The (101) surface of Nb5Se4 [I4/m] (6.4 Å film) was studied in r²SCAN, where its work function equals 3.8 eV. Within r²SCAN, Ir2RhCo3(11-20) [P3m1] (5.3 Å film) (remark: doubtful) is found to have a work function of 4.8 eV. Ba3Cu2Si4(001) [C2/m] (8.7 Å film) was studied in DFT-LDA, where its work function equals 2.9 eV. Within EV93, Sc2In2S(11-20) [R-3m] (3.5 Å film) is found to have a work function of 3.3 eV. Within DFT-LDA, a 2D slab of HfZrS2Te2 [Cm] (2 layers) is found to have a work function of 5.3 eV. Fe3Ga2(10-11) [R-3m] (10.1 Å film) was studied in HSE (remark: doubtful), where its work function equals 4.3 eV. V3PdCu(110) [I4mm] (8.5 Å film) was studied in HSE, where its work function equals 4.6 eV. PdAuIn2(10-10) [P-3m1] (3.6 Å film) was studied in r2SCAN+SOC (remark: doubtful), where its work function equals 4.1 eV.